DFT-r2SCAN predicts that Cs2NaFe2Co10As36 (P-3) (remark: the magnetic order is undecided) has a net magnetic moment μ of 0.02 μB per atom.

DFT-r2SCAN predicts that Ti2BN (I41/amd) has a calculated electronic band gap of 0.00 eV.

DFT-HSE06 gives BaSr2BiIBr2 (P4/mmm) a mean atomic volume of 42.9 Å3/atom.

r²SCAN+D4 gives an ordered Hf1.5Ti0.5Po(0 0 1) slab (P4mm) a surface energy σ of 0.15 J/m².